## Zr6Sn2Si (P-62m)
DFT (r2SCAN) results
elastic constant (C11): 213 GPa
elastic constant (C12): 75.0 GPa
elastic constant (C13): 82.1 GPa
elastic constant (C33): 165 GPa
elastic constant (C44): 76.3 GPa

## Ir3Li (Imm2)
DFT (r2SCAN) results
elastic constant (C44): 93.1 GPa
elastic constant (C55): 138 GPa
elastic constant (C66): 88.6 GPa

## Gd2Si2O7 (P21/c)
DFT (r2SCAN) results
elastic constant (C44): 59.5 GPa
elastic constant (C55): 84.0 GPa
elastic constant (C66): 78.5 GPa
elastic constant (C15): -9.1 GPa
elastic constant (C25): -18.9 GPa
elastic constant (C35): 34.9 GPa

## NiCuBiO4 (Imma)
r2SCAN+U results
elastic constant (C11): 174 GPa
elastic constant (C12): 84.4 GPa
elastic constant (C13): 99.7 GPa
elastic constant (C22): 252 GPa
elastic constant (C23): 108 GPa
elastic constant (C33): 182 GPa

## C6H12MnO14P2 (P-1)
r2SCAN+U+rVV10 results
elastic constant (C44): 12.6 GPa
elastic constant (C55): 28.6 GPa
elastic constant (C66): 17.7 GPa
elastic constant (C14): -1.3 GPa
elastic constant (C15): -11.2 GPa
elastic constant (C16): -0.3 GPa

## TaHfCN (R3m)
DFT (r2SCAN) results
elastic constant (C11): 542 GPa
elastic constant (C12): 168 GPa
elastic constant (C13): 190 GPa
elastic constant (C33): 507 GPa
elastic constant (C44): 206 GPa
elastic constant (C14): 39.8 GPa

## Pd4TiZr2P4 (Pm)
DFT (r2SCAN) results
elastic constant (C46): -1.0 GPa

## PdY6As2Se3 (C2/m)
DFT (r2SCAN) results
elastic constant (C11): 151 GPa
elastic constant (C12): 33.8 GPa
elastic constant (C13): 35.6 GPa
elastic constant (C22): 138 GPa
elastic constant (C23): 67.6 GPa
elastic constant (C33): 131 GPa

## YAlGe (Cmcm)
DFT (r2SCAN) results
elastic constant (C44): 55.5 GPa
elastic constant (C55): 46.8 GPa
elastic constant (C66): 82.9 GPa

## AlZr2Ge3 (Amm2)
DFT (r2SCAN) results
elastic constant (C11): 233 GPa
elastic constant (C12): 100 GPa
elastic constant (C13): 62.4 GPa
elastic constant (C22): 225 GPa
elastic constant (C23): 58.0 GPa
elastic constant (C33): 171 GPa

## Rh2Mg3Y4 (P2/m)
DFT (r2SCAN) results
elastic constant (C46): -1.5 GPa

## In2Ag3La4 (C2/m)
DFT (r2SCAN) results
elastic constant (C46): -4.2 GPa